Computed values

When hexagonal Al₁₃Pt₉Sr₄ (space group P-6m2) is calculated with r2SCAN meta-GGA, the ε″ (interband, 3 eV) is 6.4 and the ε″ (interband, 5 eV) is 6.2.